First-principles data

According to PBE, ScSn3Si4 [Pm-3m] has a DOS near E_F (about ±0.2 eV) of 0.613 states/eV per atom.